Hg2 S1 Se2 Te2 Zn3 in #1, P1 atomic arrangement with 54% mixed pairs | SevenNet-l3i5 (machine-learned potential) | E − E(Cm order, 46% unlike pairs) 1.144 meV per atom